Computed values

TaRu3 intermetallic (space group Pm-3m) / WC / calculated bandgap energy: 0.00 eV
Sn7STe6 (space group R-3m), on the lattice of Pb7STe6 / HSE / calculated bandgap energy: 0.37 eV
MgAg2SiSe4 (space group I-42m) / SCAN / calculated bandgap energy: 1.18 eV
CaLa2SbN (space group P4/mmm) / r²SCAN+SOC / calculated bandgap energy: 0.00 eV
lanthanum platinum sulfide (La2PtS) (space group R-3m) / rev-vdW-DF2 / calculated bandgap energy: 0.00 eV
potassium thallium oxide (KTlO) (space group R-3m) / rev-vdW-DF2 / calculated bandgap energy: 0.98 eV
scheelite calcium wolframate / HSE / calculated bandgap energy: 5.83 eV
ordered Mg0.25Cd0.75Se (space group P-43m) / LAK / calculated bandgap energy: 1.76 eV
4H-carborundum / HSE / calculated bandgap energy: 3.15 eV [lab value: band gap 3.2 eV (4H, 298 K)]
TaIr (space group P4/mmm) / HSE12 / calculated bandgap energy: 0.00 eV
TiSe2Cl2 (space group P-1) / HISS+SOC / calculated bandgap energy: 2.20 eV
ordered BeTe0.5S0.5 (space group P2/m) / HSE06+D3 / calculated bandgap energy: 2.59 eV
InGeS3 (space group C2/m), -3% biaxial strain in the (001) plane / HSE06+D3(BJ) / calculated bandgap energy: 2.04 eV
NaLiSrSiO4 (space group I-4), -1% biaxial strain in the (001) plane / GW (G₀W₀@PBE) / calculated bandgap energy: 7.09 eV
Mg2Ag2Ga2SeS5 (space group P1) / optPBE-vdW / calculated bandgap energy: 0.85 eV
Cd2SnS2Te (space group P3m1), on the lattice of Cd2ZnS2Te / HSE / calculated bandgap energy: 0.75 eV